{"compound": "dimerized Si0.5Ge0.5(100)-(2×1) with all dimer atoms singly capped by hydrogen", "system": "etch step (*Ge)2(*SiH)Ge• + CH3Cl(g) → (*Ge)2(*SiH)GeCl + CH3(g) (the dangling bond taking Cl from CH3Cl), computational cell spanning 1.22 nm² in the surface plane", "method": "r2SCAN+rVV10", "remark": "one random arrangement of the alloy", "newly formed Ge–Cl bond distance in the product state [Å]": 2.19}
{"compound": "mono-H-terminated Ge(111), one H per top-layer Ge", "system": "etch step (*Ge)3Ge(OCH3) + HCl(g) → (*Ge)2GeCl(OCH3) + *GeH (HCl breaking the Ge-Ge back bond), simulation cell with a 1.25 nm² cross-section parallel to the surface", "method": "r2SCAN+rVV10", "d(Ge–Cl) of the new bond in the product [Å]": 2.21, "d(Ge–H) of the new bond in the product [Å]": 1.54}